formula	symmetry	case	theory	result
LiNbIrAl	P4222	-	r2SCAN meta-GGA	N(E) within ~0.4 eV of E_F 0.451 states/eV per atom; total-energy difference E − E(ordered F-43m) 400.5 meV atom⁻¹
CuGe4	P3121	-	r2SCAN+rVV10	N(E) within ~0.4 eV of E_F 0.388 states/eV per atom
Mn5B2Sn	I4/mcm	-	SCAN+rVV10	N(E) within ~0.4 eV of E_F 0.530 states/eV per atom; DOS spin polarization near E_F 9.11 %; maximum atom-resolved spin moment 2.767 μ_B
Ag2TeBr6	R-3	R3 order with 33% unlike pairs	r2SCAN+D3(BJ)	N(E) within ~0.4 eV of E_F 0.783 states/eV per atom; energy measured from that of the R-3 ordering with an unlike-pair fraction of 67% 212.7 meV atom⁻¹
Cu8U3ScSi8	I4mm	-	DFT-LDA	N(E) within ~0.4 eV of E_F 1.172 states/eV per atom; DOS spin polarization near E_F 64.12 %; maximum atom-resolved spin moment 1.762 μ_B
AgAu2Al3In	Amm2	-	DFT-LDA	N(E) within ~0.4 eV of E_F 0.382 states/eV per atom
Co2PuSi2	Fmmm	+0.75% uniaxial strain along [100]	r2SCAN meta-GGA	N(E) within ~0.4 eV of E_F 0.740 states/eV per atom; DOS spin polarization near E_F -3.85 %; maximum atom-resolved spin moment 4.914 μ_B
Al2Ga4N3AsP2	R3	+1.6% biaxial strain in the (0001) plane	r2SCAN meta-GGA	N(E) within ~0.4 eV of E_F 0.064 states/eV per atom; strain energy 5.854 meV atom⁻¹; average in-plane normal stress (+ tensile, − compressive) 3.719 GPa